Calculated properties

Crystal; Space group; System; Functional; Surface energy [J/m²]
NbZr2C2N (10-10); P-3m1, trigonal; 8.4 Å slab; PET-OMAD-S (machine-learned potential); 3.5
alpha-CrSr2O4 (001); I4/mmm, tetragonal; 18.8 Å slab; SevenNet-l3i5 (machine-learned potential); 0.5